DFT results

Calculations on an N atom (in C12H29N3Ta; bonded to 2 C and Ta, and to Hf of the surface) of the adsorbed product of the step O-H* + Ta(NtBu)(NEt2)3 → O-Ta(NtBu)(NEt2)2* + HNEt2 on hydroxylated monoclinic HfO2(-111) surface (2.3 terminal OH/nm², 2.3 bridging OH/nm²) (coverage 0.76 per nm²) with PBEsol ΔSCF on r2SCAN+rVV10 geometries (remark: its lab check passed, but had no case like this; the product may have lower forms) yield a N 1s BE (vs. E_vac of the adsorbate-free surface, one-point calibration to experiment) of 403.08 eV.
With PBEsol ΔSCF on r2SCAN+rVV10 geometries, we obtain for an N atom (bonded to 2 C and Ti) of intact adsorbed Ti(NMe2)4 on bare β-Si3N4(0001) (coverage 0.67 per nm²) (remark: its lab check passed, but had no case like this; the surface is metastable, as it has a lower form; at best metastable, as a reacted form is lower; less sure, as electrons probably drifted into a level that the hole pulls down) a N 1s BE (vs. E_vac of the adsorbate-free surface, one-point calibration to experiment) of 405.03 eV and a N 1s binding energy shift relative to the substrate peak of 2.22 eV.
With HSE06 ΔSCF on r2SCAN+rVV10 geometries, we obtain for an N atom (bonded to 2 H and C, and to Ti of the surface) of intact adsorbed aniline on hydroxylated anatase TiO2(001), with 4.7 terminal OH per nm² (coverage 0.78 per nm²) (remark: the real surface's full reconstruction is left out) a N 1s BE (vs. E_vac of the adsorbate-free surface, one-point calibration to experiment) of 405.75 eV.
With r2SCAN ΔSCF, we obtain for an N atom (bonded to 5 Ta at 2.02 to 2.32 Å; 2.3 Å from the defect's centre; 1.4 Å into the electrode from the electrode's outer plane) at interstitial O (3.2 Å into the electrode from the electrode's outer plane) in a stack of amorphous HfO2 film with TaN(001) top and bottom electrodes and 4.8 × 10¹⁴ cm⁻² of extra oxygen (remark: atoms' shifts narrowly missed their lab check; one small model of the interface; the stack has a lower, rebuilt form; includes a wider rearrangement of the stack) a N 1s BE (vs. E_F, calibrated to one measured line) of 396.94 eV and a N 1s core-level shift (CLS) referenced to the mean binding energy within the electrode in the absence of the defect of -1.08 eV.
Calculations on an N atom (in C12H29N3Ta; bonded to 2 C and Ta) of the adsorbed product of the step O-H* + Ta(NtBu)(NEt2)3 → O-Ta(NtBu)(NEt2)2* + HNEt2 on ZrO2(001) (monoclinic, hydroxylated, bridging OH at 7.5 nm⁻²) (coverage 0.93 per nm²) with HSE06 ΔSCF on r2SCAN+rVV10 geometries (remark: its lab check passed, but had no case like this; the product may have lower forms) yield a N 1s BE (vs. E_vac of the adsorbate-free surface, one-point calibration to experiment) of 402.43 eV.
With PBEsol ΔSCF on r2SCAN+rVV10 geometries, we obtain for an N atom (in NH2; bonded to 2 H, and to 2 W of the surface) of the adsorbed product of the step NH3 → NH2* + H* (NH3 dissociates at a bond to H) on W(110) surface with a 1/2 ML (2×1) oxygen overlayer in threefold sites (coverage 0.88 per nm²) (remark: its lab check passed, but had no case like this; the product may have lower forms) a N 1s binding energy (referenced to the Fermi level, calibrated to one measured line) of 398.30 eV.
With PBEsol ΔSCF on r2SCAN+rVV10 geometries, we obtain for an N atom (in C4H12NSi; bonded to 2 C and Si, and to In of the surface) of the adsorbed product of the step O-H* + SiH2(NEt2)2 → O-SiH2(NEt2)* + HNEt2 on bixbyite (Ia-3) In2O3 with a hydroxylated (111) face carrying bridging OH at an areal density of 3.4 nm⁻² (coverage 0.56 per nm²) (remark: its lab check passed, but had no case like this; the product may have lower forms) a N 1s BE (vs. E_vac of the adsorbate-free surface, one-point calibration to experiment) of 403.22 eV.
Calculations on an N atom (bonded to 2 C and In, and to Ga of the surface; one of 2 alike) of intact adsorbed In(NMe2)3 on amorphous InGaZnO4 with 6.9 OH per nm² (coverage 0.86 per nm²) with r2SCAN ΔSCF on r2SCAN+rVV10 geometries (remark: its lab check passed, but had no case like this; one small patch, and a learned potential made the glass; the surface is metastable, as it has a lower form) yield a N 1s BE (vs. E_vac of the adsorbate-free surface, one-point calibration to experiment) of 403.90 eV.
Calculations on an N atom (bonded to N and O) of intact adsorbed N2O on clean AlN(10-10) (coverage 1.08 per nm²) with PBEsol ΔSCF on r2SCAN+rVV10 geometries (remark: its lab check passed, but had no case like this; less sure, as electrons probably drifted into a level that the hole pulls down) yield a N 1s BE (vs. E_vac of the adsorbate-free surface, one-point calibration to experiment) of 405.55 eV and a N 1s binding energy shift relative to the substrate peak of 4.20 eV.
Calculations on an N atom (bonded to 2 C and Al) of intact adsorbed Al(NMe2)3 on (111)-oriented CoSi2 with a bare surface ending in the atomic planes Si, Co, Si (coverage 0.91 per nm²) with r2SCAN ΔSCF on r2SCAN+rVV10 geometries (remark: its lab check passed, but had no case like this; the hole is probably overscreened in this small cell) yield a N 1s binding energy (referenced to the Fermi level, calibrated to one measured line) of 397.63 eV.
With HSE06 ΔSCF on r2SCAN+rVV10 geometries, we obtain for an N atom (bonded to 2 C and Zr, and to Si of the surface; one of 2 alike) of intact adsorbed ZrCp(NMe2)3 on dehydrated amorphous SiO2 with strained, exposed Si sites and 1.4 free OH/nm² (coverage 0.69 per nm²) (remark: its lab check passed, but had no case like this; one small patch, and a learned potential made the glass; the surface is metastable, as it has a lower form; partly dissociated, with a bond stretched by over 18%; at best metastable, as a reacted form is lower) a N 1s BE (vs. E_vac of the adsorbate-free surface, one-point calibration to experiment) of 405.11 eV.
With r2SCAN ΔSCF on r2SCAN+rVV10 geometries, we obtain for an N atom (bonded to 2 C and Hf, and to Si of the surface; one of 2 alike) of intact adsorbed Hf(NEtMe)4 on Si(100)-p(2×2) (clean, buckled dimers) (coverage 0.42 per nm²) (remark: its lab check passed, but had no case like this) a N 1s BE (vs. E_vac of the adsorbate-free surface, one-point calibration to experiment) of 404.23 eV.
With HSE06 ΔSCF on r2SCAN+rVV10 geometries, we obtain for an N atom (bonded to 2 C and Hf, and to Si of the surface; one of 2 alike) of intact adsorbed Hf(NMe2)4 on clean, dimerized Si0.5Ge0.5(100) with p(2x2) dimer buckling (coverage 0.82 per nm²) (remark: its lab check passed, but had no case like this; one random arrangement of the alloy; a bond of the surface opens) a N 1s BE (vs. E_vac of the adsorbate-free surface, one-point calibration to experiment) of 404.29 eV.
With r2SCAN ΔSCF on r2SCAN+rVV10 geometries, we obtain for an N atom (bonded to 2 C and Si, and to In of the surface) of intact adsorbed SiMe2(NMe2)2 on clean In0.5Ga0.5As(110) (coverage 0.69 per nm²) (remark: its lab check passed, but had no case like this; the alloy is an ordered stand-in) a N 1s BE (vs. E_vac of the adsorbate-free surface, one-point calibration to experiment) of 404.00 eV.
With HSE06 ΔSCF on r2SCAN+rVV10 geometries, we obtain for an N atom (in C5H15N2Sn; bonded to 2 C and Sn, and to Zn of the surface) of the adsorbed product of the step O-H* + SnMe(NMe2)3 → O-SnMe(NMe2)2* + HNMe2 on hydroxylated wurtzite ZnO(0001), with 5.6 bridging OH per nm² (coverage 0.92 per nm²) (remark: its lab check passed, but had no case like this; the slab has an unscreened polarization field; the slab's own field lowers the top's lines by roughly 0.2 eV against the substrate's; the product may have lower forms) a N 1s BE (vs. E_vac of the adsorbate-free surface, one-point calibration to experiment) of 401.48 eV.
With r2SCAN ΔSCF on r2SCAN+rVV10 geometries, we obtain for a surface N atom (bonded to 3 Ga, and to O of the adsorbate; 0.1 Å below the adsorbate-free surface's top heavy atom) beside reacted RuO4 (split into O3Ru (on Ga and N) and O (on Ga)) on bare GaN(10-10) (coverage 1.01 per nm²) (remark: its lab check passed, but had no case like this; other products may be lower; less sure, as electrons probably drifted into a level that the hole pulls down) a N 1s BE (vs. E_vac of the adsorbate-free surface, one-point calibration to experiment) of 403.58 eV, a N 1s binding energy shift relative to the substrate peak of 1.80 eV and a final-state component of the N 1s CLS (referenced to the substrate line) of 0.06 eV.